Calculated properties

Within r2SCAN+rVV10, a Pd adatom on Ir(111) is found to have a nearest-neighbor Ir distance at the saddle point of the minimum-barrier hop of 2.52 Å, an adatom height at the transition state of the easiest hop, relative to the clean surface's outermost atom of 2.10 Å, a q_Bader at the saddle point of the easiest hop of 0.07 e and a magnitude of the adatom's Hirshfeld magnetic moment (spin only) at the easiest hop's transition state of 0.00 Bohr magnetons.

Within hybrid DFT (HSE06), an interstitial Fe atom in HfZrO4 (P2_1) (an ordered alloy) (remark: a lower state may be missing; a charge may not be stable; the carriers may be the host's own; this method missed its lab check) is found to have a max. stable charge state q of 5 e.

Within optB86b-vdW, a single HfSe2 sheet placed on a single polar sheet of CuBiP2Se6 (√3×√3 on 1×1 cells, rotated by 30°, the polar layer strained to fit, as the polar layer's dipole switches from away from HfSe2 to toward it) (remark: not checked against measurements; sensitive to the choice of valence shells) is found to have an area-normalized energy change of -0.30 meV/Å^2.

Br migration by the interstitial mechanism in Co (Fm-3m) (ferromagnetic, on the way Br takes a site of Co and pushes that atom out, at the highest saddle for diffusion in three dimensions, Br next to 12 Co, host Co displaced off the lattice sites) was studied in RPBE, where its shortest bromine-cobalt distance equals 2.36 Å and its off-center displacement of Br from the vacancy at the nearest ideal Co site equals 0.28 Å.

Within G0W0@ωB97X-D3(BJ)//ωB97X-D3(BJ), gaseous Si(NMe2)3(OMe) (name: tris(dimethylamino)(methoxy)silane) is found to have an E_B of occupied level 13 (numbered from the HOMO, degenerate levels grouped) of 15.5 eV, an E_B of occupied level 14 (numbered from the HOMO, degenerate levels grouped) of 16.2 eV, an E_B of occupied level 15 (numbered from the HOMO, degenerate levels grouped) of 16.3 eV and an E_B of occupied level 16 (numbered from the HOMO, degenerate levels grouped) of 17.4 eV.

Within r2SCAN on HSE06 geometries, a C-for-O substitution complexed with a Sn-for-In substitution in bixbyite In2O3 (charge 0, spin 1/2, on the In site with 6 O at a mean 2.18 Å, about C1 symmetry, nucleus: C with 1 Sn at 2.12 Å and 3 In at 2.15 to 2.40 Å, part of the defect and with the most spin) is found to have a Voronoi spin population of the atom of 0.705 electrons.

Within r2SCAN+rVV10, the removal of one surface atom as H2O(g) on rutile SnO2(110), initially bare, after 3.1 H per nm² were adsorbed (1.29 nm² cell) (remark: not checked against measurements; a rebuilt layer, which a real surface needn't reach; an upper bound; electrons probably enter the slab's conduction band, so it's sensitive to the cell and method; sensitive to the slab's thickness) is found to have an E_rem, lowest value among the sites found, any ligands sourced from the surface of 2.63 eV.

Cleavage on the (001) plane of FePt (P4/mmm) (L10 structure) was studied in DFT (PBEsol) (remark: this method missed its lab check; leaves out plastic flow and lattice trapping), where its minimum Griffith mode-I fracture toughness over crack-front directions equals 1.24 MPa m^0.5 and its highest mode-I Griffith critical stress intensity K_G among all crack-front directions equals 1.28 MPa m^0.5.

Within DFT (r2SCAN), an O atom (bonded to 1 In and 2 Ga; 3.03 Å from the defect) at an O vacancy holding one H (charge +1; as H on metal; the missing O was bonded to 1 In and 2 Ga; nearest metals Ga at 1.8 Å, In at 2.3 Å, Ga at 3.0 Å, Ga at 3.6 Å and Ga at 3.7 Å) in amorphous In-Ga mixed oxide with a molar In-to-Ga ratio of 1:5 (remark: not checked against measurements; a learned potential made the glass; includes a lasting rearrangement of the glass; without the cell's charged background, about 0.2 eV higher per unit of positive charge; with the core hole its sign may differ) is found to have an initial-state O 1s binding energy relative to the average for oxygen in the defect-free film of 0.17 eV and an initial-state contribution to the O 1s binding energy shift, referenced to the same atom with no defect present of 0.03 eV.

Within DD-PBE0 on HSE06 geometries, a C-for-O substitution complexed with a Ca-for-Al substitution in α-Al2O3 (charge 0, spin 1/2, about C1 symmetry, nucleus: Al with 5 O at 1.77 to 2.20 Å and 1 C at 1.94 Å, 1.94 Å from the atom with the most spin) (remark: this charge is never the stable one; the isotropic part lacks core polarization) is found to have an a_iso(²⁷Al) of 99.2 MHz and a ²⁷Al dipolar hyperfine coupling b (A_∥ = a_iso + 2b) of 10.3 MHz.

Within ωB97X-D3(BJ), a gas-phase ligand-exchange intermediate (reactants TaH2I3 + BH3, products TaH3I2 + BH2I) (singlet, with both the old and the new bonds) is found to have a B–I distance (bond formed in the reaction) of 2.24 Å and a B-I Mayer bond order (bond formed by the reaction) of 0.90.

Within ωB97M-V/C-PCM//B3LYP-D4 with no outer waters, the reaction of [TaO(OH)3(H2O)2] with C7H6O3 in water to give [Ta(C7H4O3)(OH)3(H2O)] and 2 H2O (ligand, in any protonation state: salicylate) (remark: not checked against measurements, and ωB97M-V/SMD's mean absolute error on binding constants is 9.3 log units) is found to have a log10(K_eq) at T = 25 °C of 9.4.

Within PBEsol on HSE06 geometries, an Al-for-Si substitution complexed with an Al-for-Si substitution in 3C-SiC (F-43m) (3C polytype, charge -1, spin 1/2, about C2v symmetry, nucleus: Al with 4 C at 1.96 to 2.01 Å, part of the defect, 2.01 Å from the atom with the most spin, mean of 2 alike) (remark: the isotropic part lacks core polarization) is found to have an a_iso(²⁷Al) of -10.0 MHz and a ²⁷Al dipolar hyperfine coupling b (A_∥ = a_iso + 2b) of 6.49 MHz.

An O atom (bonded to 3 Ga at 1.90 to 1.94 Å) in amorphous In-Ga-Zn oxide (In:Ga:Zn = 2:3:1) (defect-free, quenched sample 8) was studied in LAK on r2SCAN geometries (remark: such values missed their lab check; a learned potential made the glass), where its nuclear quadrupole coupling constant C_Q of ¹⁷O equals 4.54 MHz.

the reaction HCOOH* → CHOH* + O* on Ru(0001) precovered with 2.5 acac per nm² (1.59 nm² cell, acac: acetylacetonate) was studied in harmonic transition-state theory on RPBE//rev-vdW-DF2 (remark: any barrier to entering the layer is left out), where its log₁₀ of the reaction probability per gas-surface collision at 300 °C, without blocking by the layer equals -14.1.

An O atom (bonded to 3 In and 1 Ga; 2.75 Å from the defect) at an O vacancy holding two H (charge 0; as two H on metals; the missing O was bonded to 4 In; nearest metals In at 2.2 Å, In at 2.2 Å, In at 2.3 Å, In at 2.4 Å and Ga at 3.7 Å) in amorphous In-Ga mixed oxide with a molar In-to-Ga ratio of 2:1 was studied in DFT (r2SCAN) (remark: not checked against measurements; a learned potential made the glass; with the core hole its sign may differ), where its initial-state O 1s binding energy relative to the average for oxygen in the defect-free film equals -0.29 eV and its initial-state contribution to the O 1s binding energy shift, referenced to the same atom with no defect present equals -0.08 eV.

Within r2SCAN on r2SCAN+rVV10 geometries, an O atom (in C3H7O; bonded to C, and to Hf of the surface; accepting an H bond from O) of reacted iPrOH (split into C3H7O (on Hf) and H (on O)) on pristine monoclinic HfO2(001) (coverage 0.95 per nm²) (remark: the surface is metastable, as it has a lower form; other products may be lower) is found to have an O Bader charge (ground state) of -1.23 e, a Bader atomic charge q(O) in the core-hole final state, hole charge counted of -0.72 e and an adsorbate's uptake of Bader electrons in response to core ionisation (overstates the charge transfer) of 0.28.

Within G₀W₀@r2SCAN + r2SCAN relaxation energies, F on P's site in Ga3AlP4 (P-43m) (an ordered alloy) (remark: a charge may not be stable; not converged with the cell's size; not checked against measurements) is found to have a transition level (0/-2) above E_v of 2.31 eV.

a freestanding HfO2 membrane with (111) faces and 6 cation layers, derived from the monoclinic P21/c polymorph (bare, doped with 1 Si for Hf per 49 Å² cell, dopants in the second cation layer) was studied in one-shot HSE06 on r2SCAN+rVV10 orbitals and geometries (remark: not checked against measurements), where its E_sol (α-cristobalite in, m-HfO2 out) equals 1.646 eV per Si.

Within DFT (r2SCAN), a single He atom inserted into amorphous Ti42Si8N50 (in one cell, at the most stable site, with nearby atoms Ti 2.34, N 2.48, N 2.56, N 2.57, Ti 2.57, N 2.69 Å away) (remark: a learned potential made the glass) is found to have a helium vibrational wavenumber in the fixed host (lowest of three modes) of 262 cm-1, a He vibrational frequency (host atoms fixed, middle of three modes) of 348 cm-1 and a highest of the three He vibrational frequencies with host atoms fixed of 370 cm-1.

Within LDA on r2SCAN+rVV10 geometries, (111)-oriented polar orthorhombic HfO2 (space group Pca2_1) between short-circuited (0001)-oriented rhenium electrodes (6 cation planes thick, hcp Re strained to fit the film, abrupt single-domain model, polarization counted from cubic fluorite) (remark: the same calculation in HSE06 missed its lab check) is found to have an electron barrier height for polarization directed away from the interface of 1.57 eV, an electron barrier height for polarization directed toward the interface of 1.74 eV, a depth of the valence-band maximum below the electrode Fermi level (P away from the interface) of 2.70 eV and a hole barrier Φ_h at the interface with positive bound polarization charge of 2.53 eV.

thermal ALD of CuAl on Al/Cu-terminated η2-CuAl(001) (axes b < c < a) from [CuI]3, then AlH3(N(CH3)3) (doses: 10 Pa for 2 s then 100 Pa for 10 s, with 5 s purges) was studied in a mean-field microkinetic model on r2SCAN+rVV10//rev-vdW-DF2 (worse than guessing on published processes) (remark: this model missed its lab check; growth may be false or begin too cold, as the functionals may put it too far downhill; growth from the precursor alone may be false; unlimited, CVD-like growth from an endless supply of gas, off the film's composition, with solid CuI favoured; the amount may depend on the film's assumed reach; the co-reactant alone keeps depositing its own metal), where its net growth per cycle of aluminum at a deposition temperature of 200 °C equals 1000 atoms/nm² and its net growth per cycle of copper at a deposition temperature of 200 °C equals 110 atoms/nm².

Within transition-state theory on r2SCAN+rVV10, a single H adatom on a bare TiO2 anatase (101) slab (remark: this method missed its lab check on barriers) is found to have a hopping rate per path in the second easiest direction at 25 °C of 3.7e-08 s⁻¹, a hopping rate per path in the second easiest direction at 100 °C of 0.00048 s⁻¹, a hopping rate per path in the second easiest direction at 250 °C of 24 s⁻¹ and a hopping rate per path in the second easiest direction at 400 °C of 9600 s⁻¹.

A surface Ti atom (bonded to 8 Si, and to Si and Br of the adsorbate; level with the adsorbate-free surface's top heavy atom; one of 2 alike) beside reacted SiBr4 (split into Br2Si (on Si and Ti) and 2 × Br (on Ti)) on bare TiSi2 (001) substrate (C54 phase) (coverage 0.64 per nm²) was studied in PBEsol ΔSCF on r2SCAN+rVV10 geometries (remark: its lab check passed, but had no case like this; the thin slab distorts; the surface is metastable, as it has a lower form; its calibration, in a metal, may not carry over; other products may be lower), where its Ti 2p3/2 binding energy (referenced to the Fermi level, calibrated to one measured line) equals 453.77 eV.

Mg on Ga's site next to Mg on Ga's site in β-Ga2O3 (C2/m) (charge +1, spin 3/2, on the Ga site with 6 O at a mean 2.00 Å and the Ga site with 6 O at a mean 2.00 Å, about C1 symmetry, nucleus: Ga with 4 O at 1.80 to 1.91 Å, 1.91 Å from the atom with the most spin) was studied in PBEsol on HSE06 geometries (remark: the isotropic part lacks core polarization), where its gallium-69 contact hyperfine constant equals -21.8 MHz and its anisotropic part (A∥ − a_iso)/2 of the ⁶⁹Ga hyperfine interaction equals 0.69 MHz.

An N atom (bonded to 2 C and Zr, and to Zr of the surface; one of 3 alike) of intact adsorbed ZrCp(NMe2)3 on pristine monoclinic ZrO2(-111) (coverage 0.75 per nm²) was studied in PBEsol ΔSCF on r2SCAN+rVV10 geometries (remark: its lab check passed, but had no case like this), where its N 1s core-level binding energy (CLBE, from the surface's pre-adsorption vacuum level, aligned to one measured peak) equals 403.45 eV.

perovskite-type LaLuO3 ((110) film at 0% biaxial strain, space group P-1, pseudocubic axes a ≤ b) was studied in r2SCAN+rVV10 (remark: not checked against measurements), where its unit cell parameter a equals 4.149 Å, its lattice constant b equals 4.150 Å, its c-axis lattice constant equals 4.150 Å, its V_f.u. equals 71.45 Å3, its average cation–anion–cation bond angle between linked octahedra equals 143.1 deg and its greatest deviation of any interaxial angle from 90° equals 0.8 deg.

Within r2SCAN ΔSCF on r2SCAN+rVV10 geometries, a surface O atom (bonded to H and 3 Zn; donating an H bond to O; 1.6 Å below the adsorbate-free surface's top heavy atom) beside reacted EtSH (split into C2H5S (on Zn) and H2O (with OH from the slab, with no bond to the surface)) on hydroxylated hexagonal (wurtzite) ZnO(10-10) with terminal OH at 3.0, bridging OH at 3.0 and H2O at 3.0 per nm² (coverage 0.75 per nm²) (remark: its lab check passed, but had no case like this; other products may be lower) is found to have an O 1s core-level binding energy (CLBE, from the surface's pre-adsorption vacuum level, aligned to one measured peak) of 536.53 eV, an O 1s relative binding energy (substrate line set to zero) of 1.58 eV, an initial-state term of ΔE_B(O 1s) relative to the substrate line of 0.83 eV and a relaxation contribution to the O 1s chemical shift with respect to the substrate peak of 0.75 eV.

Within harmonic transition-state theory on r2SCAN+rVV10//rev-vdW-DF2, the reaction Mo(C6H6)2* + O* → Mo(cyclo[CCHCHCHCHCH])(C6H6)* + OH* on Mo(321) precovered with 10.8 O per nm² (1.67 nm² cell) (remark: the same calculation in rev-vdW-DF2 missed its lab check on clean surfaces' barriers; includes a transfer of charge that depends on the cell, and is probably overstated; an adsorbed state may be short-lived; it may split as it lands; the barrier may be too high, as the path starts above the reactants' lowest state; may be too fast, as any rise to the separated fragments isn't counted) is found to have a log10 of the forward rate constant in s⁻¹ at 200 °C, per site at unit coverages of -11.3, a log10 of the forward rate constant in s⁻¹ at 300 °C, per site at unit coverages of -7.3 and a log10 of the forward rate constant in s⁻¹ at 400 °C, per site at unit coverages of -4.5.

Within hybrid DFT (HSE06), a Re-for-Mg substitution in MgO (net spin 1 μB at charge 0 and 0 μB at charge -1) is found to have an acceptor level (0/-1) above E_v of 5.51 eV and an acceptor level (0/-1) below E_c of 1.03 eV.

Within ωB97M-V//ωB97X-D3(BJ), the gas-phase dissociation MoCl4(thf)2⁺ → MoCl4(thf)⁺ + THF (thf: tetrahydrofuran) (remark: not checked against measurements; far from the other functionals) is found to have a reaction energy for dissociation at 0 K of 1.36 eV.

the Al(C2H5)F2 adsorbate on the Al/Ru-terminated RuAl(110) facet was studied in RPBE//rev-vdW-DF2 (remark: the same calculation in rev-vdW-DF2 missed its lab check), where its E_ad (negative = bound) equals -0.69 eV and its formation energy w.r.t. Al(s) + CH4(g) + HF(g) + H2(g) equals -1.63 eV.